Q: What does r2SCAN ΔSCF on r2SCAN+rVV10 geometries give for a Cl atom (in Cl3In; bonded to In; one of 2 alike) of reacted InCl3 (inserted into a surface Si-Si bond) on H-terminated Si(100)-(2×1) (one H per dimer atom) (adsorbate coverage of 0.85 per nm²) (remark: not checked against measurements; other products may be lower)?
A: The Cl 2p3/2 core-level shift with respect to In-bound Cl in gaseous InCl3 is -3.21 eV, the initial-state component of the Cl 2p3/2 binding energy shift with respect to Cl bound to In in gaseous InCl3 is -1.68 eV and the final-state relaxation contribution to the Cl 2p3/2 chemical shift from chlorine bonded to indium in the free InCl3 molecule is -1.53 eV.